crystal	case	method	remark	result
amorphous InGaZnO_x (In/Ga/Zn molar ratio 10/1/1)	H atom (of a hydroxyl; nearest O at 0.977 and 1.98 Å; its O has In at 2.14 Å (which has 5 O), In at 2.20 Å (6 O)) at interstitial H (charge +1; as a hydroxyl; nearest metals In at 2.6 Å, Ga at 2.7 Å, In at 2.7 Å, In at 3.3 Å and In at 3.4 Å)	LAK on r2SCAN geometries	such values missed their lab check, which had only other elements; a learned potential made the glass; includes a lasting rearrangement of the glass	quadrupole coupling C_Q of ²H 0.259 MHz; field-gradient asymmetry η 0.09
the aqueous cleavage of the Si-O bond of Si(OSiH3)2(O⁻)-OSiH3 (a cluster model of SiO2 in an alkali) by HF	3 further explicit waters, etchant at 1 mol/L, associative path	ωB97M-V/SMD//B3LYP-D4	this method missed its lab check	Gibbs energy barrier at 25 °C (largest rise from the reactants or any minimum reached first) 50.2 kJ/mol; log10 of the Eyring rate per bond in s⁻¹ (25 °C, 1 mol/L of etchant) 4.0; log10 of the second-order Eyring rate constant per bond in L mol⁻¹ s⁻¹ (25 °C, dilute limit) 9.6
HfO<sub>2</sub>(-111) (monoclinic, hydroxylated, 2.3 terminal OH + 2.3 bridging OH + 2.3 H<sub>2</sub>O per nm²)	F atom (bonded to Hf of the surface; accepting an H bond from O) of reacted XeF2 (split into Xe (with no bond to the surface) and 2 × F (on Hf)), coverage 0.76 per nm²	HSE06 ΔSCF on r2SCAN+rVV10 geometries	its lab check passed, but had no case like this; other products may be lower	core-level F 1s binding energy (from the vacuum level of the adsorbate-free surface, calibrated to one measured line) 688.37 eV
Ta<sub>3</sub>N<sub>5</sub> in the amorphous state	reaction Ta-N + NH3 → Ta-NH2 + H-N of one molecule with one Ta-N bond, lowest found in a search over such bonds	r2SCAN+rVV10	this method missed its lab check on reaction energies; a learned potential made the glass; the search is unsure in glasses with a metal; the attacked bond doesn't fully break	reaction energy (from the free gas and the empty glass, negative if favourable) -0.68 eV
α-cristobalite SiO<sub>2</sub>(101) with 4.9 Q³ silanols/nm²	C atom (in C10H16, which has no bond to the surface; bonded to 3 C; one of 4 alike) of reacted Sr(C5Me5)2 (split into C10H15Sr (on O) and C10H16 (with H from the slab, with no bond to the surface)), coverage 0.61 per nm²	r2SCAN on r2SCAN+rVV10 geometries	other products may be lower	Bader charge of C (ground state) 0.04 e; Bader charge of C (with the core hole, counting its charge) -1.20 e; adsorbate's gain of Bader electrons with the core hole (which overstates the charge transfer) 0.06; range of the initial-state C 1s shifts over the like atoms (highest less lowest) 0.29 eV
interstitial oxygen near the interface between amorphous HfO<sub>2</sub> and the underlying amorphous Al<sub>2</sub>O<sub>3</sub>	5.1 Å into the amorphous Al2O3 from interface 2, bonded to 2 O at charge +2, bonded to 3 Al at charge -2	TASK	one site in one model; one charge is only metastable; the glass itself may hold the carrier; the defect moves or rebonds away from this site; its depth differs with its charge; the same calculation in HSE06 missed its lab check	transition level above valence band of amorphous HfO2 (+2/0) 0.07 eV; transition level above valence band of amorphous HfO2 (+1/0) -0.26 eV
Pca2₁ Hf<sub>0.5</sub>Zr<sub>0.5</sub>O<sub>2</sub> with La on 6.25% and P on 6.25% of the cation sites	stress-free, one quasi-random Hf14Zr14La2P2O64 cell	r2SCAN+rVV10	the polar phase is strongly distorted; a more distorted form of the stress-free polar phase is lower	mean bond length of Hf 2.115 Å
Σ5 (210)[001] symmetric tilt coincidence-site-lattice boundary in CsCl-type NiAl with Cu occupying the Al site	one solute atom per 0.73 nm²	RPBE	not checked against measurements	segregation energy from a substitutional site in bulk NiAl (negative if bound) (most stable site) -0.13 eV